First-principles data

r2SCAN meta-GGA gives the 48 Ga atoms in a-InGaO (In:Ga = 1:2) (defect-free, quenched sample 3) (remark: not checked against measurements; a learned potential made the glass) a mean initial-state ΔEB(Ga 1s) for the 26 sites with Ga–O coordination number 4 (zero at the mean of all Ga sites) of 0.08 eV, a mean initial-state ΔEB(Ga 1s) for the 18 sites with Ga–O coordination number 5 (zero at the mean of all Ga sites) of -0.12 eV and a mean initial-state ΔEB(Ga 1s) for the 4 sites with Ga–O coordination number 6 (zero at the mean of all Ga sites) of 0.05 eV.